{"compound": "hafnium zirconate", "space_group": "P-1, triclinic", "system": "substitutional gold impurity at the zirconium site (AuZr), an ordered alloy", "method": "DD-RSH-CAM", "shortest Au–O bond length, q = -3 [Å]": 2.05, "Δr(Au) from the lattice site, q = -3 [Å]": 0.93}
{"compound": "anatase (titanium(IV) oxide)", "system": "substitutional gold impurity at the titanium site (AuTi)", "method": "DFT-r2SCAN", "remark": "this charge state isn't settled", "shortest Au–O bond length, q = +3 [Å]": 1.96, "Δr(Au) from the lattice site, q = +3 [Å]": 0.12}
{"compound": "polar orthorhombic hafnium dioxide", "space_group": "Pca2_1, orthorhombic", "system": "gold interstitial defect (Au_i)", "method": "DFT-r2SCAN", "remark": "the guest may have taken a host atom's site; this charge state isn't settled", "shortest Au–O bond length, q = -3 [Å]": 2.48}
{"compound": "zirconium oxide", "space_group": "Pca2_1, orthorhombic", "system": "gold interstitial defect (Au_i)", "method": "DFT-HSE06", "shortest Au–O bond length, q = +4 [Å]": 1.96, "shortest Au–O bond length, q = +3 [Å]": 1.95, "shortest Au–O bond length, q = +1 [Å]": 2.08}
{"compound": "ordered inverse spinel dizinc stannate", "space_group": "P4_122, tetragonal", "system": "substitutional gold impurity at the tin site (AuSn)", "method": "DFT-r2SCAN", "remark": "this charge state isn't settled", "shortest Au–O bond length, q = +1 [Å]": 2.01, "Δr(Au) from the lattice site, q = +1 [Å]": 0.06, "shortest Au–O bond length, q = 0 [Å]": 2.02, "Δr(Au) from the lattice site, q = 0 [Å]": 0.04, "shortest Au–O bond length, q = -1 [Å]": 2.02, "Δr(Au) from the lattice site, q = -1 [Å]": 0.01}
{"compound": "alpha-quartz silicon(IV) oxide", "system": "substitutional gold impurity at the silicon site (AuSi)", "method": "DFT-r2SCAN", "remark": "this charge state isn't settled", "shortest Au–O bond length, q = -3 [Å]": 2.05, "Δr(Au) from the lattice site, q = -3 [Å]": 0.72}
{"compound": "bixbyite indium sesquioxide", "system": "substitutional gold impurity at the indium site (AuIn), on the 8a site with 6 O neighbours at a mean 2.18 Å", "method": "DD-RSH-CAM", "remark": "this charge state isn't settled", "shortest Au–O bond length, q = -1 [Å]": 2.21, "Δr(Au) from the lattice site, q = -1 [Å]": 0.00}
{"compound": "alpha-aluminium oxide", "system": "gold interstitial defect (Au_i)", "method": "DD-RSH-CAM", "shortest Au–O bond length, q = -1 [Å]": 2.22}
{"compound": "B-tantalum(V) oxide", "system": "gold interstitial defect (Au_i)", "method": "DFT-HSE06", "remark": "this charge state isn't settled", "shortest Au–O bond length, q = +5 [Å]": 1.92, "shortest Au–O bond length, q = +3 [Å]": 1.97, "shortest Au–O bond length, q = +1 [Å]": 2.00}